DFT results

At the HSE06 level, Al-site Ge next to Al-site Si in wurtzite aluminum nitride (charge -1, spin 1/2, about Cs symmetry, nucleus: Al with 4 N at 1.87 to 1.90 Å, 5.12 Å from the atom with the most spin, mean of 2 alike) (remark: this charge is never the stable one; the isotropic part lacks core polarization) shows an isotropic ²⁷Al hyperfine coupling a of 17.6 MHz and an axial ²⁷Al hyperfine coupling b (A∥ = a + 2b) of 1.10 MHz.